DFT results

crystal, method, E_ad of O at 1/4 ML coverage [eV], differential E_ad of O (θ from 1/4 to 1/2 ML) [eV], "ΔE_ads(O, 1/2 → 1 ML) [eV]", ΔΦ at 1/4 ML [eV]
oxygen on Ni(111) at -3% strain, "r2SCAN (VASP, four layers)", -2.42, -1.23, 0.545, 0.96